Computed values

a-SiO₂ terminated by OH at an areal density of 4.1 nm⁻², loss peak (mostly the symmetric C-H stretch of CH2 bonded to C and N) in the infrared difference spectrum (after less before, reacting groups only, field normal to the surface, 20 cm-1 line width) of the step O-H* + O-Hf(NEtMe)3* → (O)2Hf(NEtMe)2* + HNEtMe (earlier: Hf(NEtMe)4 binds at O-H and loses NEtMe as HNEtMe), 1.5 nm² cell
functional: r²SCAN+rVV10
remark: not checked against measurements; one small patch, and a learned potential made the glass; the product may have lower forms
infrared intensity lost (per cell, as that of one line of the same height): 85 km/mol

Si(110):H, loss peak (mostly the Ge-H stretch of GeH bonded to Ge and two Si) in the infrared difference spectrum (after less before, reacting groups only, field normal to the surface, 20 cm-1 line width) of the step H* + H* → H2(g) (at two bonded surface atoms (Ge-H and Ge-H)), 1.3 nm² cell
functional: r²SCAN+rVV10
remark: not checked against measurements; this method's intensities are noisy on Si and Ge, and weak ones by twofold or more; the product may have lower forms
infrared intensity lost (per cell, as that of one line of the same height): 31 km/mol